CuIn5S8 (space group F-43m) by DFT (r2SCAN) -> centroid of the Cu-projected phonon DOS 97 cm⁻¹, centroid of the In-projected phonon DOS 119 cm⁻¹, centroid of the S-projected phonon DOS 245 cm⁻¹
CaPdF6 (space group R-3) by DFT (r2SCAN) -> centroid of the Ca-projected phonon DOS 214 cm⁻¹, centroid of the Pd-projected phonon DOS 279 cm⁻¹, centroid of the F-projected phonon DOS 310 cm⁻¹
Sr3Sc(BO3)3 (space group R-3) by DFT (r2SCAN) -> centroid of the Sr-projected phonon DOS 136 cm⁻¹, centroid of the Sc-projected phonon DOS 290 cm⁻¹, centroid of the B-projected phonon DOS 899 cm⁻¹, centroid of the O-projected phonon DOS 467 cm⁻¹
Ba3HfIr2O9 (space group P6_3/mmc) by DFT (r2SCAN) -> centroid of the Ba-projected phonon DOS 102 cm⁻¹, centroid of the Hf-projected phonon DOS 163 cm⁻¹, centroid of the Ir-projected phonon DOS 202 cm⁻¹, centroid of the O-projected phonon DOS 412 cm⁻¹
MgBeSi2As4 (space group I-4) by DFT (r2SCAN) -> centroid of the Mg-projected phonon DOS 276 cm⁻¹, centroid of the Be-projected phonon DOS 422 cm⁻¹, centroid of the Si-projected phonon DOS 338 cm⁻¹, centroid of the As-projected phonon DOS 174 cm⁻¹
CuPt2F12 (space group P-1) by r2SCAN+rVV10 -> mean phonon frequency 308 cm⁻¹, T_D derived from the average phonon frequency 590 K, largest gap in the vibrational density of states (VDOS) 100 cm⁻¹, zero-point energy (ZPE) 57.2 meV per atom, constant-volume specific heat capacity at 298 K 0.444 J/(g K)
LaAu2(SO4)4 (space group C2/m) by DFT (r2SCAN) -> centroid of the La-projected phonon DOS 123 cm⁻¹, centroid of the Au-projected phonon DOS 127 cm⁻¹, centroid of the S-projected phonon DOS 672 cm⁻¹, centroid of the O-projected phonon DOS 513 cm⁻¹
Mg3As2 (space group Ia-3) by DFT (r2SCAN) -> centroid of the Mg-projected phonon DOS 228 cm⁻¹, centroid of the As-projected phonon DOS 150 cm⁻¹
Te2SeO7 (space group Pmn2_1) by r2SCAN+rVV10 -> centroid of the Te-projected phonon DOS 176 cm⁻¹, centroid of the Se-projected phonon DOS 329 cm⁻¹, centroid of the O-projected phonon DOS 429 cm⁻¹
SrCr2O4 (space group Pmmn) by r2SCAN+U -> centroid of the Sr-projected phonon DOS 147 cm⁻¹, centroid of the Cr-projected phonon DOS 318 cm⁻¹, centroid of the O-projected phonon DOS 460 cm⁻¹
NaZnHP2O7 (space group P-1) by DFT (r2SCAN) -> centroid of the Na-projected phonon DOS 159 cm⁻¹, centroid of the Zn-projected phonon DOS 164 cm⁻¹, centroid of the H-projected phonon DOS 1472 cm⁻¹, centroid of the P-projected phonon DOS 639 cm⁻¹, centroid of the O-projected phonon DOS 520 cm⁻¹
Na3FeF6 (space group P2_1/c) by r2SCAN+U -> centroid of the Na-projected phonon DOS 193 cm⁻¹, centroid of the Fe-projected phonon DOS 285 cm⁻¹, centroid of the F-projected phonon DOS 272 cm⁻¹